V2Ir3Ga (P4/mmm, No. 123) was studied in r2SCAN, where its ρλ product along the least favorable axis equals 15.2 ×10⁻¹⁶ Ω m².
Zr2V3W (R-3m, No. 166) was studied in r2SCAN, where its ρλ product along the least favorable axis equals 10.7 ×10⁻¹⁶ Ω m² and its transport spin polarization equals 4 %.
Within r2SCAN, IrCu7Zn3 (Cm, No. 8) is found to have a ρλ product along the least favorable axis of 22.2 ×10⁻¹⁶ Ω m².
Within r2SCAN, CsRu2O8 (R-3m, No. 166) is found to have a ρλ product along the least favorable axis of 78.8 ×10⁻¹⁶ Ω m² and a transport spin polarization of 100 %.
Within r2SCAN, SrRh4Si3 (P4/mmm, No. 123) is found to have a ρλ product along the least favorable axis of 17.0 ×10⁻¹⁶ Ω m².
YTi2Pt2In3 (Amm2, No. 38) was studied in r2SCAN, where its ρλ product along the least favorable axis equals 53.8 ×10⁻¹⁶ Ω m².
Within r2SCAN, Au4In2SnBi (Fmmm, No. 69) is found to have a ρλ product along the least favorable axis of 10.9 ×10⁻¹⁶ Ω m².
Within r2SCAN, ZnGa4Al7 (P-3m1, No. 164) is found to have a ρλ product along the least favorable axis of 7.10 ×10⁻¹⁶ Ω m².
ScFeGa (Amm2, No. 38) was studied in r2SCAN, where its ρλ product along the least favorable axis equals 41.4 ×10⁻¹⁶ Ω m² and its transport spin polarization equals 25 %.
CrFeB2 (Amm2, No. 38) was studied in r2SCAN, where its ρλ product along the least favorable axis equals 13.5 ×10⁻¹⁶ Ω m² and its transport spin polarization equals -31 %.
CaLa5Ga3 (P63/mcm, No. 193) was studied in r2SCAN, where its ρλ product along the least favorable axis equals 39.7 ×10⁻¹⁶ Ω m².
MgCo4P2 (P42/mnm) was studied in r2SCAN, where its ρλ product along the least favorable axis equals 21.5 ×10⁻¹⁶ Ω m².
Within r2SCAN, La2GaAl7 (P-4m2, No. 115) is found to have a ρλ product along the least favorable axis of 17.1 ×10⁻¹⁶ Ω m².
Within r2SCAN, V4PdPt5 (P4/mmm, No. 123) is found to have a ρλ product along the least favorable axis of 28.7 ×10⁻¹⁶ Ω m².
Pd4AuTe (Cmmm) was studied in r2SCAN, where its ρλ product along the least favorable axis equals 14.5 ×10⁻¹⁶ Ω m².
Within r2SCAN, Ru2AlGe (P4/mmm, No. 123) is found to have a ρλ product along the least favorable axis of 10.6 ×10⁻¹⁶ Ω m².